Simulation summary

HSE06 hybrid DFT gives AsCu3S3Se (R3m, no. 160) a computed band gap of 0.00 eV.
HISS+SOC gives B2BaO6Sn (R-3, no. 148) a computed band gap of 6.77 eV.